| compound | space group | system | theory | remark | result |
|---|---|---|---|---|---|
| Pb$_5$Zr$_3$Ti$_2$O$_{15}$(001) slab | Cm | - | r²SCAN | - | specific surface energy 1.1 J m⁻² |
| Ag$_2$BeSnTe$_4$ | I-42m | - | HSE | - | formation energy from the elements -0.3 eV/atom |
| Sn$_5$Te$_6$(131) slab | C2/m | - | r²SCAN | - | work function φ 4.7 eV |
| ZrGeO$_4$ | I4$_1$/a | - | an optimally tuned hybrid (PBE-based) | - | tuned SR EXX fraction 26.2 %; quadratic spread of the Wannier function used to tune the functional 1.04 Å² |
| Sc$_2$(SeO$_3$)$_2$(SeO$_4$) | P2$_1$/c | - | r2SCANh | without LO-TO splitting | highest Γ-point phonon frequency 985 1/cm |
| La$_4$TaN$_5$ | I4/m | - | r²SCAN | - | shear modulus G 77 GPa; Young's modulus 195 GPa |
| Pt2Cu3 | R-3m | - | r²SCAN | - | ⟨ε$_2$^inter⟩ (λ = 800–2500 nm) 44.9; volume-normalized absorption cross-section of a small spherical particle in water, averaged over λ = 700–1350 nm 3.0 μm² per μm³; volume-normalized absorption cross-section of a small spherical particle in water, averaged over λ = 400–700 nm 18.8 μm² per μm³ |
| ZnAl$_2$Te$_4$ | I-4 | temperature: 300, grain: 20 | GGA-PBEsol | - | κ$_L$ along the c axis at 300 K from the phonon BTE with PBEsol 4.71 W m-1 K-1 |